Simulation summary

crystal  space group  case  functional  remark  maximum zone-center phonon frequency (no LO-TO splitting) [cm-1]
MgScPdSn  F-43m  -  DFT-PBEsol  without LO-TO splitting  238
ScMgPd₆  P4/mmm  -  DFT-PBEsol  without LO-TO splitting  261
Sc₃TiN₄  Cmmm  -  DFT-PBEsol  without LO-TO splitting  663
PbP  R3m  -  rVV10  without LO-TO splitting  236
Ag₂LiInBr₂Cl₄  P1  on the lattice of Na2LiInBr2Cl4  DFT-r2SCAN  without LO-TO splitting  248
Ni₃Pb  P6₃/mmc  -  DFT-HSE06  without LO-TO splitting  239
In4AlP3Sb2  Imm2  -  PET-OMat-S (machine-learned potential)  without LO-TO splitting  348
Mg₃GeO  Pm3̄m  -  vdW-DF2  without LO-TO splitting  383